First-principles data

| compound | symmetry | system | functional | E_surf [J/m^2] |
|---|---|---|---|---|
| (010)-oriented monoclinic GaAlSb₂ surface | Cm | t_film = 8.4 Å | PET-OMat-S (machine-learned potential) | 0.3 |
| awaruite (FeNi₃) | - | (111) surface, t_film = 6.0 Å | GGA-PBEsol | 2.4 |
| PdSeS | Pca21 | (010) surface, 5.7 Å film | GGA-PBEsol | 0.4 |
| orthorhombic NiGe | Pnma | (010) surface, 3.4 Å film | DFT-LDA | 1.6 |